Simulation summary

Al4PAs3 (Pc) was studied in MACE-MPA-0 (machine-learned potential) (remark: without LO-TO splitting), where its highest-frequency Γ mode without LO–TO splitting equals 388 cm⁻¹.

Within PBEsol, TiNiLa2O6 (P4/mmm, tetragonal) is found to have a volume per atom of 11.5 Å3/atom.

Al2GaYN4 (C2/m, monoclinic) was studied in LDA, where its volume per atom equals 9.9 Å3/atom.

Within PET-OMat-S (machine-learned potential), In5AlAs6 (Cm) is found to have a volume per atom of 28.5 Å3/atom.

Within PBE, FeNi2O4 (Fd-3m) (+0.8% biaxial strain in the (001) plane) (remark: doubtful) is found to have a calculated band gap of 0.00 eV.

Within AM05, elemental potassium (Im-3m, cubic) is found to have a D(E) averaged from about 0.2 eV below to about 0.2 eV above EF of 0.747 states/eV per atom, an avg. Fermi velocity vF of 8.344 10⁵ m/s, a ħω_p (directional average) of 4.168 eV and a ⟨ρλ⟩ (orientational average) of 22.26 10⁻¹⁶ Ω m². In experiments on K (Im-3m), the plasma energy is 3.9 eV.

MgIn2GeO6 (P-6m2) (at 16 GPa) was studied in PBE (remark: doubtful), where its a-axis length equals 3.377 angstrom.

Within rev-vdW-DF2, InB7N8 (Amm2, orthorhombic) is found to have a CBM effective mass of 0.90 mₑ.